Calculations on Tl2PbZrS4 in C2/c with HSE06 + SOC yield a Seebeck coefficient along the most conductive principal axis at 600 K without doping of 64 uV/K, a Seebeck coefficient along the most conductive principal axis at 900 K without doping of 40 uV/K, a S (undoped, second-best conducting axis, 600 K) of -182 uV/K, a S (undoped, second-best conducting axis, 900 K) of -128 uV/K, a Seebeck coeff. (intrinsic, 3rd most conductive direction, 600 K) of -100 uV/K and a Seebeck coeff. (intrinsic, 3rd most conductive direction, 900 K) of -87 uV/K.
Calculations on spinel Co3Se4 in Fd-3m with DFT (r2SCAN) yield a mean on-site force constant Φ_ii of Co of 187 N/m and a mean on-site force constant Φ_ii of Se of 164 N/m.
Calculations on MoO3 in Pna21 with DFT (r2SCAN) (remark: signs depend on the cell's orientation) yield a piezoelectric tensor component e15 of 0.60 C m⁻², a piezoelectric tensor component e24 of 0.02 C m⁻², a piezoelectric tensor component e31 of -2.09 C m⁻², a piezoelectric tensor component e32 of -1.99 C m⁻² and a piezoelectric tensor component e33 of 2.86 C m⁻².
Calculations on positive charge carriers (holes) in grumiplucite (HgBi₂S₄) with HSE06 + SOC yield a maximum S²σ/τ at 300 K of 11 ×10¹⁰ W/(m K² s), a maximum S²σ/τ at 600 K of 25 ×10¹⁰ W/(m K² s) and a maximum S²σ/τ at 900 K of 36 ×10¹⁰ W/(m K² s).